First-principles data

an YNi₂Al₃(0001) slab [No. 191] (top layer Y₂Al₆, then YNi₆Al₃ and, on the other side, top layer YNi₆Al₃, then Y₂Al₆) was studied in DFT-r2SCAN, where its surface energy γ̄ (mean of top and bottom surfaces) equals 1.80 J m⁻² and its mean surface stress (fxx + fyy)/2 (tension positive) equals 2.0 N/m. a Ba₂LaTaO₆(001) slab [No. 14] (top layer 2 O, then LaTa and, on the other side, top layer O, then 2 Ba) was studied in DFT-r2SCAN, where its surface energy γ̄ (mean of top and bottom surfaces) equals 0.93 J m⁻², its filled surface-state level above Ev equals 0.52 eV and its mean surface stress (fxx + fyy)/2 (tension positive) equals 1.4 N/m. Within DFT-r2SCAN, a Sc₅Ir₄Si₁₀(100) slab [No. 127] (top layer Si, then Ir and ScSi₂ and, on the other side, top layer Sc, then Si) is found to have a surface energy γ̄ (mean of top and bottom surfaces) of 1.74 J m⁻² and a mean surface stress (fxx + fyy)/2 (tension positive) of 1.5 N/m. a PrFe₄Sb₁₂(111) slab [No. 204] (top layer PrSb₃ (out of PrSb₆), then 3 Sb and, on the other side, top layer 3 Sb (out of PrSb₆), then 3 Sb) was studied in DFT-r2SCAN, where its surface energy γ̄ (mean of top and bottom surfaces) equals 0.84 J m⁻² and its mean surface stress (fxx + fyy)/2 (tension positive) equals 0.2 N/m. Within DFT-r2SCAN, a LaV₂Al₂₀(110) slab [No. 227] (top layer 5 Al, then 2 Al and, on the other side, top layer LaVAl₅, then 5 Al) is found to have a surface energy γ̄ (mean of top and bottom surfaces) of 1.30 J m⁻² and a mean surface stress (fxx + fyy)/2 (tension positive) of 1.5 N/m. The (101) surface of ScZrTi2As2 [I4mm] (ending in Sc over Ti and, on the other side, ending in As over Ti, As and Zr) was studied in DFT-r2SCAN, where its surface energy γ̄ (mean of top and bottom surfaces) equals 1.85 J m⁻² and its mean surface stress (fxx + fyy)/2 (tension positive) equals 2.1 N/m. Within DFT-r2SCAN, a Mn₃Pt(100) slab [No. 115] (top layer 2 Mn, then MnPt and, on the other side, top layer MnPt, then 2 Mn) is found to have a surface energy γ̄ (mean of top and bottom surfaces) of 1.82 J m⁻² and a mean surface stress (fxx + fyy)/2 (tension positive) of 1.0 N/m. a V₅P₃(0001) slab [No. 193] (top layer V₃P₃, then 2 V and, on the other side, top layer 2 V, then V₃P₃) was studied in DFT-r2SCAN, where its surface energy γ̄ (mean of top and bottom surfaces) equals 1.64 J m⁻² and its mean surface stress (fxx + fyy)/2 (tension positive) equals 2.3 N/m.